First-principles data

At the r²SCAN level, ScCu2Al [Fm-3m] shows a phonon energy below which half of the resistivity at 77 K lies of 10 meV.
According to r2SCAN+U and HSE06, NiSbF5 [P-1] has an electronic permittivity of 2.59, an ionic permittivity of 8.62, a refractive index of 1.61, a birefringence of 0.142, a reflectance below the gap of 0.055 and an electronic polarisability of 8.10 Å³ per formula unit.
According to r²SCAN, BaGaF5 [P212121] has a powder d of 0.09 pm/V, a largest d with pump and harmonic polarised alike of 0.12 pm/V and a Miller ratio of 0.036 pm/V.
According to r²SCAN, GdPS [Pnma] (T/K = 300) has a cubic forces at classical thermal displacements percent of harmonic of 17, a four phonon percent of heat carrying phonons scattering of 4 and a tunnelling percent of conductivity of 3.
According to PBEsol+SOC, LaIrIn5 [P4/mmm] has a resistivity at 300 K (a) of 14 μΩ cm and a resistivity at 300 K (c) of 22 μΩ cm.
At the r²SCAN level, Na2PtS2 [Cmc21] (T/K = 300) shows a lattice thermal conductivity within one 100 nm grain (a) of 5.3 W/(m K), a lattice thermal conductivity within one 100 nm grain (b) of 0.87 W/(m K) and a lattice thermal conductivity within one 100 nm grain (c) of 0.77 W/(m K).
At the r²SCAN level, BaPtH4 [Immm] shows a highest phonon frequency of 2130 cm-1, a mean phonon frequency of 779 cm-1, a Debye temperature of the mean phonon frequency of 1494 K, a widest phonon gap of 749 cm-1, a zero point energy of 144.9 meV/atom and an isochoric specific heat at 298 K of 0.230 J/(g K).
At the r2SCAN+U level, MnFeTi2O6 [P1] shows a rms displacement at 298 K (Mn, a) of 0.076 Å, a rms displacement at 298 K (Mn, b) of 0.078 Å, a rms displacement at 298 K (Mn, c) of 0.077 Å, a rms displacement at 298 K (Fe, a) of 0.074 Å, a rms displacement at 298 K (Fe, b) of 0.074 Å and a rms displacement at 298 K (Fe, c) of 0.074 Å.
At the PBEsol on HSE06 bands+SOC level, holes in Ga3AlP4 [P-43m] shows a highest phonon energy of 56 meV.
At the r²SCAN level, BaGeB2S6 [P1] shows a mean on site force constant (Ba) of 50 N/m, a mean on site force constant (Ge) of 269 N/m, a mean on site force constant (B) of 225 N/m and a mean on site force constant (S) of 178 N/m.
According to r2SCAN+rVV10, Sn2SiF8 [C2/m] (remark: has imaginary modes; without LO-TO splitting) has a highest zone-center phonon of 712 cm-1.
According to r2SCAN+U, CrReO4 [C2/m] (remark: without LO-TO splitting) has a highest zone-center phonon of 826 cm-1.